PBEsol ΔSCF on r2SCAN+rVV10 geometries gives a surface Ti atom (bonded to 5 O, and to O of the adsorbate; 1.6 Å below the adsorbate-free surface's top heavy atom) beside intact adsorbed BuOH on hydroxylated anatase TiO₂ (001) facet with 4.7 singly coordinated OH groups per nm² (at a coverage of 0.78/nm²) (remark: the real surface's full reconstruction is left out; less sure for a transition metal in a compound) a Ti 2p3/2 binding energy shift relative to the substrate peak of 0.05 eV.

RPBE ΔSCF on r2SCAN+rVV10 geometries predicts that a surface Ti atom (bonded to 5 N, and to 2 C of the adsorbate; 0.3 Å above the adsorbate-free surface's top heavy atom) beside intact adsorbed RuCpEt(CO)2 on TiN(100) (clean surface) (at a coverage of 0.86/nm²) (remark: its lab check passed, but had no case like this) has a Ti 2p3/2 binding energy shift relative to the substrate peak of 0.14 eV.

r2SCAN ΔSCF on r2SCAN+rVV10 geometries predicts that a surface Ti atom (bonded to 7 Si, and to 5 C of the adsorbate; 0.5 Å above the adsorbate-free surface's top heavy atom) beside reacted HfCp(NMe2)3 (split into C6H18HfN3 (on Si and Ti) and C5H5 (on Ti)) on bare C54-phase TiSi₂(001) (at a coverage of 0.64/nm²) (remark: its lab check passed, but had no case like this; the thin slab distorts; the surface is metastable, as it has a lower form; other products may be lower) has a Ti 2p3/2 binding energy shift relative to the substrate peak of 0.82 eV, an initial-state component of the Ti 2p3/2 binding energy shift with respect to the substrate line of 1.22 eV and a final-state (screening) contribution to the Ti 2p3/2 binding energy shift from the substrate line of -0.40 eV.